Formula & Symmetry & Method & DOS at EF with SOC [per eV per atom] \\
\hline
Na2PuSnS4 & P2/m & r²SCAN & 0.69 \\